DFT results

Crystal & System & Method & Remark & Quadrupole coupling C_Q of ¹⁷O [MHz] \\
\hline
amorphous InGaZnO4 of low density (4.75 g/cm³) & O atom (bonded to 1 In and 2 Zn; 3.16 Å from the defect) at interstitial H (charge -1; as H on metal; nearest metals Zn at 1.7 Å, In at 2.2 Å, In at 2.2 Å, Ga at 2.9 Å and In at 3.3 Å) & HSE06 on r2SCAN geometries & such values missed their lab check; a learned potential made the glass; usually not the lowest form at this charge; includes a lasting rearrangement of the glass & 5.45 \\